According to PBEsol, CdZnS2 (#115) (remark: doubtful: it includes the strain energy of another functional's geometry) has an excess enthalpy over a mechanical mixture of F-43m ZnS and F-43m CdS of 21.98 meV per atom.